Simulation summary

[r2SCAN] Mo2Ni in I4/mcm: D_calc = 9.919 g/cc, nearest-neighbor distance averaged over all atoms = 2.484 Å, lattice parameter a = 5.923 Å, c-axis length = 4.783 Å, mean distance d_avg of the 15 nearest atoms from the Mo site = 2.883 Å
[r2SCAN+rVV10] Ti5Rh4Pt in P4/mmm: N(E) within ~0.2 eV of E_F = 1.066 states/eV per atom
[PET-OMat-S (machine-learned potential)] CoPd4Zn in P4/mmm: second-order elastic constant C44 = 85.15 GPa, Poisson's ratio ν_H in the Hill approximation = 0.333, v_L (polycrystal) = 4.664 km s⁻¹, polycrystalline shear wave velocity = 2.331 km s⁻¹, Θ_D (elastic) = 320.3 K
[PBEsol] LaMn2GeSi in I4mm, biaxially strained by +1.5% in the (001) plane: lattice parameter a = 4.042 Å, c-axis length = 10.51 Å, D_calc = 6.757 g/cc, nearest-neighbor distance averaged over all atoms = 2.531 Å, shortest Ge nearest-neighbour distance = 2.426 Å, longest Ge bond length in the first coordination shell = 2.426 Å